Computed values

With GGA-PBEsol, we obtain for a sheet of GeSb2SeTe3 (+2% biaxial strain in its plane) (remark: without LO-TO splitting) a highest zone-center phonon frequency of 177 cm-1.